antipolar Pbca phase of Hf0.5Zr0.5O2 with 3.12% cation-site Sc and 1.56% anion-site F substitution, zero pressure, one Zr16Hf15ScO63F SQS / HSE06 on r2SCAN+rVV10 geometries (remark: not checked against measurements) / relative energy (polar Pca2_1 phase = 0): -9.2 meV per formula unit
aqueous conversion of [Cr(C6H5O2)(H2O)4]²⁺ (octahedral, quartet, ligand bound by 1 phenolic O and 1 phenolic OH, protonated at coordinated phenolic O) to [Cr(C6H5O2)(H2O)5]²⁺ (octahedral, quartet, ligand bound by 1 phenolic O, protonated at phenolic O), balanced by liquid water; ligand, in any protonation state: catecholate / ωB97M-V/SMD//B3LYP-D4 with no outer waters (remark: not checked against measurements) / standard Gibbs energy difference (products − reactants) at 25 °C: 0.0 kJ mol⁻¹
migration of atomic nitrogen out toward the stepped (211) face of iridium, weakest-bound of 4 N adatoms per supercell (5.5 atoms/nm²), from its preferred site 2.15 to 4.3 Å below the surface to its preferred subsurface site in the top 2.15 Å, others still adsorbed / BEEF-vdW on rescaled rev-vdW-DF2 geometries (remark: not checked against measurements) / overall activation barrier Ea (not ZPE-corrected): 1.54 eV
amorphous In-Ga-Zn-O (In:Ga:Zn = 1:4:1), Zn atom (with a share of the trapped electrons; neighbours O at 1.90, 1.96 and 2.10 Å; nearest metal In at 2.61 Å; 3.37 Å from the defect) at interstitial H (charge -1; as a hydroxyl; nearest metals Ga at 2.2 Å, Ga at 2.7 Å, Ga at 2.7 Å, Ga at 2.8 Å and In at 3.0 Å) / HSE06 on r2SCAN geometries (remark: such values missed their lab check; a learned potential made the glass; metals trap two of the electrons, and in HSE06 such forms are almost never as stable as charge +1; includes a lasting rearrangement of the glass) / nuclear quadrupole coupling constant C_Q of ⁶⁷Zn: 26.3 MHz / EFG asymmetry parameter η: 0.12
In-Ga-O in the amorphous phase (In:Ga at. ratio 1:2), O atom (bonded to 1 In and 3 Ga; to 1 In and 2 Ga without the defect; 2.89 Å from the defect) at interstitial H (charge -1; as a hydroxyl; nearest metals Ga at 2.3 Å, Ga at 2.5 Å, In at 2.5 Å, Ga at 2.9 Å and In at 3.0 Å) / HSE06 on r2SCAN geometries (remark: such values missed their lab check; a learned potential made the glass; metals trap two of the electrons, and in HSE06 such forms are almost never as stable as charge +1; includes a lasting rearrangement of the glass) / ¹⁷O quadrupole coupling constant (C_Q): -1.13 MHz
HfZrO4 [Pc], Ag on Hf's site, polar orthorhombic phase, Hf and Zr in alternate (001) planes, charge +1, spin 1, about C1 symmetry, nucleus: Hf with 7 O at 2.03 to 2.24 Å, 2.24 Å from the atom with the most spin / HSE06 (remark: a lower, rearranged state exists) / Voronoi spin population of the atom: -0.008 electrons / PAW-sphere p spin population of the atom: -0.001 electrons / Nd↑ − Nd↓ in the atom's PAW sphere: -0.007 electrons
otherwise clean Si(001)-2×1, band of the Si-Cl stretch of Cl bonded to Si (one mode per cell) at the reacting site before the step Cl* + H* → HCl(g) (at neighbouring atoms of two dimers in one row (Si-Cl and Sn-H)), 2.4 nm² cell / r2SCAN+rVV10 (remark: not checked against measurements) / IR intensity per cell with the field normal to the surface: 29 km/mol
free sheet of graphene, one impact of a neutral 25 eV Ar atom, incident along the normal, on a line that passes 0.76 Å from C at the top and 0.86 Å from C at the top, slab at 0 K, at the moment of the greatest force on the projectile / r²SCAN (remark: not checked against measurements; one trajectory, not a mean) / E_pot − E_pot(slab at rest, projectile at ∞): 13.53 eV
AlN(10-10), with one OH on each top Al and one H on each top N, surface O atom (bonded to H and Al, and to Al of the adsorbate; donating an H bond to O; level with the adsorbate-free surface's top heavy atom) beside intact adsorbed AlMe2Cl, coverage 1.08 per nm² / PBEsol ΔSCF on r2SCAN+rVV10 geometries (remark: its lab check passed, but had no case like this; the surface is metastable, as it has a lower form) / EB(O 1s) (adsorbate-free surface E_vac = 0, calibrated to one experimental line): 537.10 eV
dissociation step Ni(CH2CHCH2)2(ad) → Ni(CH2CHCH2)(ad) + CH2CHCH2(ad) on Al/Ni-terminated NiAl(110) precovered with 22.4 × 10¹⁴ Ni atoms/cm², 0.94 nm² surface supercell / harmonic transition-state theory on r2SCAN+rVV10//rev-vdW-DF2 (remark: the same calculation in rev-vdW-DF2 missed its lab check on clean surfaces' barriers; the barrier may be too high, as the path starts above the reactants' lowest state; the saddle has no imaginary mode on a rigid slab; the surface itself rearranges; may include the slab's own magnetism; the layer rearranges into a higher form than its reference, and a lower one may exist; the saddle is mainly another motion than the bond's breaking; may be too fast, as any rise to the separated fragments isn't counted) / common logarithm of the reaction probability per molecule striking the surface from the gas at 300 °C: 0.0
rhombohedral TiZrPb2O6 [R3m], substitutional Ir impurity at the Ti site (Ir_Ti) / r2SCAN with HSE06 band edges (remark: spin-orbit coupling matters here, and is left out; less sure for a partly filled d or f shell; a charge may not be stable; the host's gap is unsure) / (2+/3+) charge transition level above the VBM: 0.29 eV / (2+/3+) charge transition level below the CBM: 3.59 eV
Ga-Zn-O in the amorphous phase (Ga:Zn at. ratio 2:1), Zn atom (bonded to 3 O; to 4 O without the defect; 3.65 Å from the defect) at interstitial H (charge -1; as H on metal; nearest metals Ga at 1.5 Å, Zn at 2.2 Å, Ga at 2.7 Å, Ga at 3.2 Å and Zn at 3.7 Å) / LAK on r2SCAN geometries (remark: such values missed their lab check; a learned potential made the glass; usually not the lowest form at this charge) / nuclear quadrupole coupling constant C_Q of ⁶⁷Zn: 49.7 MHz